Computed values

## Sn2Se3 (tin sesquiselenide) (Pnma)
r²SCAN+rVV10 results
single-crystal elastic constant C44: 15.3 GPa
single-crystal elastic constant C55: 15.2 GPa
single-crystal elastic constant C66: 27.4 GPa

## CuIrTe4 (C2/m)
r²SCAN+rVV10 results
single-crystal elastic constant C44: 26.3 GPa
single-crystal elastic constant C55: 31.7 GPa
single-crystal elastic constant C66: 31.9 GPa
single-crystal elastic constant C15: -1.9 GPa
single-crystal elastic constant C25: -2.7 GPa
single-crystal elastic constant C35: -6.9 GPa

## tetragonal inverse spinel zinc orthogermanate
r²SCAN results
single-crystal elastic constant C11: 317 GPa
single-crystal elastic constant C12: 104 GPa
single-crystal elastic constant C13: 152 GPa
single-crystal elastic constant C33: 238 GPa
single-crystal elastic constant C44: 105 GPa
single-crystal elastic constant C66: 50.5 GPa

## Y2MgZn2 (Cmmm)
r²SCAN results
single-crystal elastic constant C44: 23.4 GPa
single-crystal elastic constant C55: 48.6 GPa
single-crystal elastic constant C66: 48.4 GPa

## Ag2Au3Ga2 (C2/m)
r²SCAN results
single-crystal elastic constant C44: 29.2 GPa
single-crystal elastic constant C55: 32.1 GPa
single-crystal elastic constant C66: 11.8 GPa
single-crystal elastic constant C15: 1.3 GPa
single-crystal elastic constant C25: 3.6 GPa
single-crystal elastic constant C35: 6.2 GPa

## SrPdPtAl5 (Imm2)
r²SCAN results
single-crystal elastic constant C44: 45.4 GPa
single-crystal elastic constant C55: 50.5 GPa
single-crystal elastic constant C66: 64.7 GPa

## CsHgCl3 (P3_2)
r²SCAN+rVV10 results
single-crystal elastic constant C11: 28.2 GPa
single-crystal elastic constant C12: 11.4 GPa
single-crystal elastic constant C13: 13.3 GPa
single-crystal elastic constant C33: 27.6 GPa
single-crystal elastic constant C44: 10.0 GPa
single-crystal elastic constant C14: 0.3 GPa

## NaNO2 (sodium nitrite) (Imm2)
r²SCAN results
single-crystal elastic constant C44: 15.1 GPa
single-crystal elastic constant C55: 5.3 GPa
single-crystal elastic constant C66: 9.9 GPa

## BaZnSn (P4/nmm)
r²SCAN results
single-crystal elastic constant C11: 68.3 GPa
single-crystal elastic constant C12: 17.8 GPa
single-crystal elastic constant C13: 21.8 GPa
single-crystal elastic constant C33: 50.1 GPa
single-crystal elastic constant C44: 17.6 GPa
single-crystal elastic constant C66: 36.0 GPa

## Sr4Ga2O7 (P2_1/c)
r²SCAN results
single-crystal elastic constant C46: -1.0 GPa

## La3Fe2Cu2Si4 (Immm)
r²SCAN results
single-crystal elastic constant C11: 185 GPa
single-crystal elastic constant C12: 51.0 GPa
single-crystal elastic constant C13: 57.7 GPa
single-crystal elastic constant C22: 148 GPa
single-crystal elastic constant C23: 64.4 GPa
single-crystal elastic constant C33: 156 GPa

## CaAgAl (Imma)
r²SCAN results
single-crystal elastic constant C44: 40.3 GPa
single-crystal elastic constant C55: 42.5 GPa
single-crystal elastic constant C66: 31.8 GPa

## Ti4W2Al3C3 (C2/c)
r²SCAN results
single-crystal elastic constant C11: 345 GPa
single-crystal elastic constant C12: 89.7 GPa
single-crystal elastic constant C13: 102 GPa
single-crystal elastic constant C22: 339 GPa
single-crystal elastic constant C23: 103 GPa
single-crystal elastic constant C33: 343 GPa

## YMn4Si2 (Cmmm)
r²SCAN results
single-crystal elastic constant C11: 188 GPa
single-crystal elastic constant C12: 83.3 GPa
single-crystal elastic constant C13: 26.9 GPa
single-crystal elastic constant C22: 174 GPa
single-crystal elastic constant C23: 47.5 GPa
single-crystal elastic constant C33: 193 GPa

## Sc3InO (Pmmm)
r²SCAN results
single-crystal elastic constant C44: 75.9 GPa
single-crystal elastic constant C55: 13.6 GPa
single-crystal elastic constant C66: 75.4 GPa

## TlInP2Se6 (P-1)
r²SCAN+rVV10 results
single-crystal elastic constant C44: 13.4 GPa
single-crystal elastic constant C55: 11.5 GPa
single-crystal elastic constant C66: 9.9 GPa
single-crystal elastic constant C14: -0.8 GPa
single-crystal elastic constant C15: 0.2 GPa
single-crystal elastic constant C16: -0.2 GPa

## SbP2O7 (P2_1/c)
r²SCAN results
single-crystal elastic constant C46: -1.1 GPa

## Sr2Ga2SiO7 (P21)
r²SCAN results
single-crystal elastic constant C44: 61.2 GPa
single-crystal elastic constant C55: 40.5 GPa
single-crystal elastic constant C66: 39.4 GPa
single-crystal elastic constant C15: -0.1 GPa
single-crystal elastic constant C25: 3.1 GPa
single-crystal elastic constant C35: -2.6 GPa

## BaSrCu2Sn4 (Amm2)
r²SCAN results
single-crystal elastic constant C44: 30.3 GPa
single-crystal elastic constant C55: 41.8 GPa
single-crystal elastic constant C66: 33.8 GPa

## Cu2GaBSe4 (I-4)
r²SCAN results
single-crystal elastic constant C16: -1.0 GPa

## V2W3 (P-1)
r²SCAN results
single-crystal elastic constant C45: -4.0 GPa
single-crystal elastic constant C46: 16.2 GPa
single-crystal elastic constant C56: 1.9 GPa

## C10H9NO6Zn (P-1)
r²SCAN+rVV10 results
single-crystal elastic constant C11: 48.4 GPa
single-crystal elastic constant C12: 20.3 GPa
single-crystal elastic constant C13: 22.4 GPa
single-crystal elastic constant C22: 28.9 GPa
single-crystal elastic constant C23: 27.1 GPa
single-crystal elastic constant C33: 75.1 GPa

## RbC4O2N2H3S (C2/m)
r²SCAN results
single-crystal elastic constant C44: 8.3 GPa
single-crystal elastic constant C55: 7.8 GPa
single-crystal elastic constant C66: 3.6 GPa
single-crystal elastic constant C15: -2.6 GPa
single-crystal elastic constant C25: -5.1 GPa
single-crystal elastic constant C35: -9.4 GPa

## BaSrMgAs2 (Cmc21)
r²SCAN+rVV10 results
single-crystal elastic constant C44: 20.6 GPa
single-crystal elastic constant C55: 32.5 GPa
single-crystal elastic constant C66: 26.3 GPa